a free-standing (110) film of 6 cation layers cut from rutile (P42/mnm) TiO2, 2×1 cell, bare, doped with 1 Ba for Ti and 1 O vacancy per 38 Å² cell, dopants in the second cation layer by PBEsol on r2SCAN+rVV10 geometries (remark: not checked against measurements) => solution energy (taking up rock-salt BaO and giving off rutile TiO2) 0.068 eV per Ba, change in vacuum-level offset upon doping (face nearer the dopants minus far face) 0.29 eV
substrate-free HfO2 film 6 cation layers thick, cut parallel to the (001) plane of the monoclinic P21/c crystal, 2×1 cell, bare, doped with 1 Ba for Hf and 1 O vacancy per 53 Å² cell, dopants in the middle layers by LDA on r2SCAN+rVV10 geometries (remark: not checked against measurements) => E_sol per Ba (rocksalt BaO → monoclinic HfO2) 2.050 eV per Ba, absolute change on doping in the vacuum-level difference between the two faces 0.11 eV